compound	space group	functional	average volume per atom [Å^3/atom]
In₂Al₂As₃P	Pmm2, No. 25	PET-OMat-S (machine-learned potential)	26
W₃Mo₂	I4/mmm, No. 139	PET-OMAD-S (machine-learned potential)	16